Calculated properties

| compound | symmetry | case | theory | remark | result |
|---|---|---|---|---|---|
| monoclinic Mg2O8Si2Sn | C2/m | at the lattice parameters of Mg2SnGe2O8 | DFT-HSE06 | doubtful | harmonic mean of the directional hole effective masses 2.668 mₑ |
| orthorhombic Fe3Mn2PdPt2 | Pmm2 | - | DFT-HSE06 | not the ground state | atomic volume 15 Å^3/atom |
| tetragonal Al4AsAu3Ba2 | P-4m2 | - | DFT-PBEsol | - | softest optical mode frequency at q = 0 (negative if unstable) 37.93 cm^-1 |
| monoclinic GaRu4Y4 | C2/m | - | SevenNet-0 (machine-learned potential) | - | G_VRH 21.74 GPa; polycrystalline Young's modulus (Hill) 60.91 GPa; Hill-averaged Poisson ratio 0.401; vL (polycrystal) 4.281 km/s; polycrystalline transverse sound velocity 1.740 km/s; θD from elastic constants 211.5 K |